First-principles data

Crystal  Case  Theory  Remark  B–N distance for the scissile bond (attacked to departing atom) [angstrom]  Interatomic distance from the attacked B center to the N of the reacting molecule [angstrom]  N(molecule)–H(transferred) distance [angstrom]  N(leaving)–H(transferred) distance [angstrom]
amorphous SiBCN with 8 at.% H (Si28B24N54C8H10 model)  reaction B-N + NH3 → B-NH2 + H-N of one molecule with one B-N bond, at one 1.51 Å bond picked for a low product, with the attacked B bonded to 3 N, and the leaving N to 1 B and 2 Si at angles of 96° and 105° to the bond, in the product  r²SCAN+rVV10  the glass is a bond-switching model  3.45  1.41  4.59  1.01